Simulation summary

Crystal; Symmetry; Theory; Result
ScTi3; Pmm2; r2SCAN meta-GGA; "Bader volume averaged over Sc sites 13.4 Å3; Bader volume averaged over Ti sites 20.7 Å3"
FeIr2; Cmcm; r2SCAN meta-GGA; "elastic stiffness constant C44 182 GPa; elastic stiffness constant C55 196 GPa; elastic stiffness constant C66 176 GPa"